First-principles data

shorted Hf0.5Zr0.5O2 FeCAP (Pca21 phase, (001) orientation) with NbN(110) on both sides, 8 cation planes thick, ordered alloy, rock-salt NbN strained to fit the film, abrupt single-domain model, polarization counted from cubic fluorite, at the interface that the polarization points away from | r2SCAN+rVV10 (remark: not checked against measurements; the film reconstructed here) | areal number density of film Hf to electrode Nb contacts: 11.4 per nm² | closest Hf(film)···Nb(electrode) contact: 2.91 Å | interatomic distance averaged over Hf(film)···Nb(electrode) contacts: 3.42 Å